With MACE-MPA-0+D3(BJ) (machine-learned potential), we obtain for monoclinic AlSc$_{3}$O$_{6}$ (#8) (remark: without LO-TO splitting) a highest-frequency Γ mode without LO–TO splitting of 693 cm^-1.
With PBEsol, we obtain for monoclinic AuLiNa$_{6}$S$_{4}$ (#12) an electron band mass of 0.42 m_0.
With PBEsol, we obtain for tetragonal SnSi$_{2}$C$_{3}$ (#119) a directionally averaged hole effective mass (harmonic mean) of 0.432 m_0, a Voigt–Reuss–Hill shear modulus of 138.3 GPa, a Young's modulus E in the Hill approximation of 333.6 GPa, an elastic stiffness coefficient c$_{11}$ of 411.0 GPa and an elastic stiffness coefficient c$_{12}$ of 34.28 GPa.
Calculations on KTiHf2O6 (Amm2) with r²SCAN (remark: doubtful) yield an electron band mass of 6.40 m_0.
Calculations on monoclinic Te$_{11}$Se (#5) (biaxially strained by +2% in the (001) plane) with PBEsol yield an average in-plane normal stress (+ tensile, − compressive) of 1.248 GPa.
Calculations on orthorhombic InNiAu$_{2}$ (#47) with revTPSS (remark: doubtful: it includes the strain energy of another functional's geometry) yield a formation energy from the elements of -0.09 eV per atom.
With PET-OMAD-S+D3(BJ) (machine-learned potential), we obtain for monoclinic Al$_{4}$N$_{3}$F$_{3}$ (#5) a V/N of 9.6 Å³/atom.
With AM05, we obtain for rhombohedral FeRuBi$_{2}$O$_{6}$ (#146) a magnetic moment per atom of 0.39 Bohr magnetons per atom.